Calculated properties

Compound & Symmetry & Method & Electron effective mass [mₑ] \\
\hline
Ag$_3$NbO$_4$ (silver niobium oxide) & Imm2 & PBEsol & 0.49 \\
LiHfIrGe (lithium hafnium iridium germanide) & F$\bar{4}$3m & r²SCAN & 0.43 \\
MgPb$_3$Sn$_2$Te$_6$ (magnesium lead tin telluride) & P3m1 & r²SCAN & 0.15 \\
LiLa$_2$NbO$_6$ (lithium lanthanum niobium oxide) & P2$_1$/c & WC & 1.98 \\
Tl$_2$NaIrF$_6$ (thallium sodium iridium fluoride) & Fm$\bar{3}$m & MN15-L & 0.48 \\
KAg$_3$Se$_2$ (potassium silver selenide) & P$\bar{3}$m1 & MGGAC & 0.41 \\
Zn2CdSe2Te & Cmc21 & r²SCAN & 0.11 \\
aluminium vanadate (AlVO$_4$) & F$\bar{4}$3m & r²SCAN & 3.44 \\